Calculated properties

At the r2SCAN molecular dynamics level, the recoil ejection of H from the surface of surface obtained by adding 27.3 H atoms per nm² to bare Cu(111) (kick along the outward normal to the H atom, which has 3 H-Cu bonds to the surface and is outermost, 0.66 nm² cell at 0 K, one trajectory after a recoil of 2.684 eV) (remark: may be off, as the trajectory didn't conserve energy well) shows a magnetic moment within the H's atomic spheres (at 2.45 fs) of 0.00 μB, a magnetic moment within the H's atomic spheres (at 5.42 fs) of 0.00 μB, a magnetic moment within the H's atomic spheres (at 9.63 fs) of 0.30 μB, a magnetic moment within the H's atomic spheres (at 15.15 fs) of 0.35 μB and a magnetic moment within the H's atomic spheres (at 21.57 fs) of 0.37 μB.